DFT results

tetragonal Ba4GeAs (space group P4/mmm, No. 123); GGA-PBEsol; average DOS within approximately ±0.4 eV of the Fermi level 0.639 states/eV per atom; highest zone-center phonon frequency of the computed cell 130.2 cm-1
cubic Cu3SbS4 (space group P-43m, No. 215); r²SCAN+D4; average DOS within approximately ±0.4 eV of the Fermi level 0.290 states/eV per atom
TiTaMnRu (space group Cmm2); GGA-PBEsol; average DOS within approximately ±0.4 eV of the Fermi level 0.325 states/eV per atom; highest zone-center phonon frequency of the computed cell 333.4 cm-1
monoclinic Cu3AlNi2O6 (space group C2/m, No. 12); r²SCAN; average DOS within approximately ±0.4 eV of the Fermi level 0.371 states/eV per atom; spin polarization near EF 83.19 %; highest zone-center phonon frequency of the computed cell 699.6 cm-1; largest on-site spin moment 1.146 μ_B; formation energy referenced to the R-3m phases of CuNiO2 and CuAlO2 -0.564 meV/atom
tetragonal Pt4Pd6LiAu (space group I4/mmm, No. 139); AM05; average DOS within approximately ±0.4 eV of the Fermi level 1.288 states/eV per atom
tetragonal Ti3ZnIn2 (space group P4/mmm, No. 123); r²SCAN+SOC; average DOS within approximately ±0.4 eV of the Fermi level 0.859 states/eV per atom
tetragonal Ta8AlGaGe2 (space group P422, No. 89); GGA-PBEsol; average DOS within approximately ±0.4 eV of the Fermi level 0.595 states/eV per atom; VRH shear modulus G 120.3 GPa; E_VRH 302.4 GPa; highest zone-center phonon frequency of the computed cell 423.1 cm-1; formation energy referenced to the I422 phases of Ta4AlGe and Ta4GaGe -0.265 meV/atom; isotropic Poisson ratio (VRH) 0.257
orthorhombic CaCuGa3 (space group F222, No. 22); HSE; average DOS within approximately ±0.4 eV of the Fermi level 0.289 states/eV per atom; highest zone-center phonon frequency of the computed cell 244.3 cm-1